Computed values

compound & system & method & remark & distance of the departing oxygen atom from the attacked hafnium atom [angstrom] & interatomic distance from the attacked Hf center to the S of the reacting molecule [angstrom] & interatomic distance between the reacting molecule's S and the migrating H [angstrom] & leaving O–transferred H separation [angstrom] \\
\hline
HfSiO₄ in the amorphous state & reaction Hf-O + H2S → Hf-SH + H-O of one molecule with one Hf-O bond, at one 2 Å bond picked for a low transition state, with the attacked Hf bonded to 6 O, and the leaving O to 1 Si and 1 Hf at an angle of 164° to the bond, with the molecule beside it, before it reacts & r²SCAN+rVV10 & a learned potential made the glass; other bonds change too & 2.02 & 3.15 & 1.35 & 2.94 \\